Compound	Space group	Case	Functional	Remark	WF [eV]	experiment
ScVAs2Cl2	Pm, monoclinic	atomically thin sheet, 2-layer-thick film	LDA	doubtful	5.0	-
TiNbSi2 (0 1 0)	Immm, orthorhombic	slab thickness = 4.5 Å	GGA-PBEsol	-	3.8	-
CrNbSe4	-	atomically thin sheet	GGA-PBEsol	-	5.1	-
B19 MoIr (0 0 1)	Pmma, orthorhombic	slab thickness = 19.2 Å	GGA-PBEsol	-	5.1	-
Mo2Se2TeS	-	atomically thin sheet	GGA-PBE	-	4.9	-
iron(II) iodide	P-3m1, trigonal	atomically thin sheet, 2-layer-thick film	r²SCAN	-	5.1	-
rock-salt tantalum carbide (1 1 0)	Fm-3m, cubic	slab thickness = 11.0 Å	GGA-PBEsol	-	4.2	TaC (Fm-3m): work function 3.93 eV (298 K)
CsCl-type ruthenium aluminide (1 1 0)	-	slab thickness = 8.5 Å	r²SCAN+D3(BJ)+SOC	-	4.7	-
rutile molybdenum dioxide (1 0 0)	-	slab thickness = 4.6 Å	GGA-PBEsol	-	4.4	MoO2 (P21/c): work function 5.9 eV (photoemission spectroscopy)
bismuth sulfide	-	P dopant on a S site (3-fold site) in a sheet, 16.7% P-doped	LDA	doubtful	6.4	-
Ge3SSeTe	-	In dopant on a Ge site (next to 3 Se) in a sheet, site fraction 1/12	LDA	doubtful	5.9	-
Co2Ge	Pnma	(010) surface, 5.7 Å film	GGA-PBEsol	-	4.8	-
ScTaS6	Pm	sheet, 1 layer	r²SCAN	doubtful	4.4	-
NbMoS4	Cm, monoclinic	atomically thin sheet, 1-layer-thick film	vdW-DF-C09	-	6.2	-
dhcp aluminum (0001)	-	slab thickness = 6.9 Å	rSCAN	-	4.0	Al (Fm-3m): work function 4.25 eV (clean surface in vacuum)
MgZnO2	Cmmm	(010) surface, 15.4 Å film	rSCAN	-	5.2	-